Calculated properties

| Crystal | Symmetry | Theory | Softest optical mode frequency at q = 0 (negative if unstable) [1/cm] |
|---|---|---|---|
| YNi₄InAl₂ | R3̄m | DFT (PBEsol) | 80.17 |
| V₅AlC₂ | P6̄m2 | PET-OMAD-S (machine-learned potential) | -75.96 |
| SnZnSe2 | P3m1 | rev-vdW-DF2 | 20.19 |
| InGa₂AuP₄ | P4̄2m | PET-OMat-S (machine-learned potential) | 57.25 |
| Cu5Al3 | P3m1 | DFT (PBEsol) | 49.31 |
| RhCu₆Pt | P6̄m2 | DFT (PBEsol) | 68.31 |
| Zr₂TiMoN₄ | P2/m | PET-MAD-S 1.6 (machine-learned potential) | -187.4 |
| Cu₂CdSiSe₃Te | Cm | MACE-MPA-0 (machine-learned potential) | 45.10 |
| C₂₂H₁₂N₂O₂S | P1̄ | rVV10 | 30.42 |
| Nb₄Ag | I4/m | SevenNet-l3i5 (machine-learned potential) | 91.96 |
| Sb₃AuO₆ | P2/m | MACE-MPA-0 (machine-learned potential) | -126.8 |
| Zr₂Ta₅ | I4/mmm | MACE-MPA-0 (machine-learned potential) | 45.59 |